First-principles data

## tetragonal La3ScZn4 in P4/mmm, neutral Zn-on-La antisite (Zn(La)) (12-fold site), relative to the pure elements, supercell of 32 atoms
r2SCAN meta-GGA results
remark: doubtful
formation energy E_f: 0.31 eV

## rhombohedral RhSb3S8 in R-3m
rev-vdW-DF2 results
formation energy per atom: -0.35 eV/atom

## rhombohedral Pb3Sn2Se4Te(11-20) slab in R3m, film 4.3 angstroms in thickness
r2SCAN+rVV10 results
electron affinity: 3.39 eV

## trigonal TaWN2(11-20) slab in P3m1, film 6.0 angstroms in thickness
DFT (PBEsol) results
remark: doubtful: the cells may differ in a second way, such as a distortion that only some of them made, so their differences needn't come from the stated change
average DOS within approximately ±0.2 eV of the Fermi level: 0.439 states/eV per atom

## monoclinic Fr2Ag2HfSe4 in C2
HSE06 hybrid DFT results
theoretical width of the largest electronic gap close to EF: 2.569 eV
theoretical energy separation between the highest filled and lowest empty states: 2.569 eV

## TiAuAl in F-43m
r2SCAN+SOC results
remark: doubtful: it includes the strain energy of another functional's geometry
formation energy per atom: -0.57 eV/atom

## shandite-type Pd3Pb2Se2, neutral vacant Se site (Va(Se)), relative to the pure elements, supercell of 28 atoms
DFT (PBEsol) results
formation energy E_f: 2.09 eV

## trigonal Zr3InCN in P-3m1, neutral vacant N site (Va(N)), 36-site supercell
r2SCAN+D3(BJ)-ATM results
average DOS within approximately ±0.4 eV of the Fermi level: 0.360 states/eV per atom

## D019 Fe3Ge in P63/mmc, (10-10) surface, 4.4 Å film
r2SCAN meta-GGA results
average DOS within approximately ±0.2 eV of the Fermi level: 0.615 states/eV per atom
spin polarisation near the Fermi level: -22.17 %
maximum site-projected spin moment: 2.687 Bohr magnetons

## bcc V, Sn on a lattice site (Sn(V)), 1-in-32 replacement
r2SCAN meta-GGA results
ΔE_sub: -0.47 eV

## skutterudite EuFe4P12, Fe-site Co (Co(Fe)), 1-in-8 replacement
r2SCAN meta-GGA results
average DOS within approximately ±0.4 eV of the Fermi level: 0.356 states/eV per atom
spin polarisation near the Fermi level: 55.97 %
net spin magnetic moment per cell: 11.57 Bohr magnetons
maximum site-projected spin moment: 6.320 Bohr magnetons

## orthorhombic ordered Cd0.5Zn0.5S in Pmm2, neutral vacant Cd site (Va(Cd)) (site 2 of 2), 24-site supercell
r2SCAN meta-GGA results
average outward breathing displacement of the defect's nearest neighbours: -0.087 angstrom
largest displacement of a host atom: 0.138 angstrom

## tetragonal Zr5TaGe4 in P4/m, neutral vacant Zr site (Va(Zr)) (4-fold site), 30-site supercell
LAK results
average DOS within approximately ±0.4 eV of the Fermi level: 0.530 states/eV per atom

## cubic TiAl7 in Fm-3m, neutral O at an interstitial site (O(i)), 32-site supercell
HSE06 hybrid DFT results
average DOS within approximately ±0.4 eV of the Fermi level: 0.442 states/eV per atom

## cubic USn3 in Pm-3m
HLE17 results
remark: not the ground state; doubtful
spin polarisation near the Fermi level: 78.05 %
maximum site-projected spin moment: 3.128 Bohr magnetons

## trigonal Sc3Pd2Ni(10-10) slab in P-3m1, film 7.9 angstroms in thickness
r2SCAN+rVV10 results
workfunction: 3.40 eV

## orthorhombic PdNiIn4 in Fmmm, neutral native In interstitial (In(i)), 24-site supercell
r2SCAN+rVV10 results
average DOS within approximately ±0.4 eV of the Fermi level: 0.404 states/eV per atom

## tetragonal RbKMgH4(100) slab in I4mm, film 6.1 angstroms in thickness
DFT-LDA results
remark: doubtful: it includes the strain energy of another functional's geometry
surface energy per unit area: 0.49 J m⁻²

## Zr2InN in P63/mmc, W substituting for Zr, 1 in 16
HSE06 hybrid DFT results
ΔE_sub: 3.20 eV

## monoclinic SrLa2Ag2Al7 in C2/m, neutral vacant Al site (Va(Al)) (6-fold site), 36-site supercell
DFT (PBEsol) results
average DOS within approximately ±0.4 eV of the Fermi level: 0.495 states/eV per atom

## tetragonal AgAl5Se8 in P-42m
PET-OMAD-S+D3(BJ) (machine-learned potential) results
cell volume per atom: 22.9 Å³ per atom

## ScHfTe4 in P2/m, sheet, 1 layer
PET-MAD-S 1.6 (machine-learned potential) results
remark: doubtful: it includes the strain energy of another functional's geometry
formation energy per atom: -1.00 eV/atom

## monoclinic AgSn2Bi(001) slab in P21/m, film 11.1 angstroms in thickness
HSE06 hybrid DFT results
theoretical electronic band gap: 0.00 eV

## TiPd2Sn in I4/mmm, (100) surface, 8.5 Å film
rev-vdW-DF2 results
remark: doubtful: it includes the strain energy of another functional's geometry
surface energy per unit area: 1.58 J m⁻²